DFT results

Task: estimate the r2SCAN result for a neutral missing O atom (v_O) in strontium gallium tantalate [#87].
Answer: change in total supercell magnetisation on introducing a vacancy 0.00 Bohr magnetons

Q: What does r2SCAN give for TiHfN [#164]?
A: The E_f is -1.35 eV/atom.

Task: estimate the r2SCAN result for Rh2Y5Te2 [#64].
Answer: shear elastic modulus 26 GPa and E-modulus 69 GPa

Q: What does r2SCAN give for the (100) surface of CdAl2Se4 [Fd-3m] (remark: may be polar)?
A: The γ_surf is 0.63 J/m².